Calculated properties

Formula  Space group  System  Theory  Result
Ti4NiPd  P4/mmm  -  r²SCAN+rVV10  density of states within about 0.2 eV of the Fermi level 0.655 states/eV per atom
V3Ag4  P6/mmm  on the lattice of V3Pd4  HISS  density of states within about 0.2 eV of the Fermi level 0.393 states/eV per atom
AlBAsSb  R3m  at a pressure of 4 GPa  GGA-PBEsol  density of states within about 0.2 eV of the Fermi level 0.311 states/eV per atom; mean Fermi velocity 9.584 10⁵ m/s
Be2Ta  P6/mmm  -  HISS  density of states within about 0.2 eV of the Fermi level 0.229 states/eV per atom; mean Fermi velocity 7.378 10⁵ m/s